DFT results

- AlGa₃In₄Sb₈ (space group P-4m2, no. 115): DFT-PBEsol bulk modulus 46 GPa
- PdRh₂Zn₃ (space group P4/mmm, no. 123): DFT-PBEsol bulk modulus 189 GPa
- SrCa2Au (space group P4mm): DFT-PBEsol bulk modulus 26 GPa
- ScPtCd (space group I4mm): PET-OMat-S (machine-learned potential) bulk modulus 98 GPa
- CsCl-type CsBr (space group Pm-3m): DFT (LDA) bulk modulus 21 GPa; vs expt.: bulk modulus = 16.7 GPa
- Al₃AsPSb (space group Cm, no. 8): DFT-r2SCAN bulk modulus 72 GPa
- LaNdPt₆Rh₄ (space group Immm, no. 71): PET-OMat-S (machine-learned potential) bulk modulus 175 GPa
- CuTa₂V₃ (space group R-3m, no. 166): DFT-HSE06 bulk modulus 208 GPa
- CdCl₆RbTl (space group P312, no. 149): DFT (LDA) (remark: doubtful: it relaxed to a cell whose proportions differ from the given one's by over 8%) bulk modulus 17 GPa
- As₂NaNiV (space group I-4m2, no. 119): MACE-MPA-0 (machine-learned potential) bulk modulus 33 GPa
- LaPt2Sn (space group R-3m): DFT-PBEsol bulk modulus 103 GPa
- AlNbTa (space group I4mm, no. 107): PET-OMat-S (machine-learned potential) bulk modulus 156 GPa
- Fe3RuPt8 (space group C2/m): SevenNet-l3i5 (machine-learned potential) (remark: not the ground state; doubtful: it relaxed to a cell whose proportions differ from the given one's by over 8%) bulk modulus 255 GPa
- LiIrAs2O6 (space group R3): DFT-PBEsol bulk modulus 37 GPa
- In6AlAs6Sb (space group R3m): MACE-MPA-0 (machine-learned potential) bulk modulus 50 GPa
- Ag₂La₄O (space group I4/mmm, no. 139): DFT-HSE06 bulk modulus 59 GPa
- GeSiTa₂Ti₂ (space group P4mm, no. 99): PET-OMat-S (machine-learned potential) bulk modulus 164 GPa
- Ga6NP5 (space group Pmm2): PET-OMat-S (machine-learned potential) bulk modulus 81 GPa
- CoGe₂HfSi₂ (space group R3m, no. 160): DFT-PBEsol bulk modulus 139 GPa
- YCuIn5 (space group P4/mmm): PET-OMAD-S (machine-learned potential) bulk modulus 63 GPa
- Hg₃MgS₅Zn (space group R3m, no. 160): MACE-MPA-0 (machine-learned potential) bulk modulus 52 GPa
- In₂O₈SbW (space group Cmmm, no. 65): SevenNet-0 (machine-learned potential) bulk modulus 177 GPa
- C₄Nb₃Si₂Ti₃ (space group P3m1, no. 156): DFT-PBEsol bulk modulus 217 GPa
- AsRhZr (space group F-43m, no. 216): DFT-PBEsol bulk modulus 163 GPa
- AgPtSc₂ (space group P4/mmm, no. 123): DFT-HSE06 bulk modulus 104 GPa
- HI₂Y (space group P6₃/mmc, no. 194): rVV10 bulk modulus 28 GPa
- Cu₂HgS₂Se₂Si (space group Fmm2, no. 42): DFT-PBEsol bulk modulus 76 GPa
- Ba4MgZn (space group P4/mmm): SevenNet-0 (machine-learned potential) bulk modulus 13 GPa
- AlGaPSb (space group Pmc2₁, no. 26): DFT-HSE06 bulk modulus 69 GPa
- BeTe₂Zn (space group P3m1, no. 156): PET-OMAD-S+D3(BJ) (machine-learned potential) bulk modulus 58 GPa
- VOsPt2 (space group P4/mmm): DFT-PBEsol bulk modulus 315 GPa
- SrNiSO6 (space group P312): MACE-MPA-0 (machine-learned potential) bulk modulus 102 GPa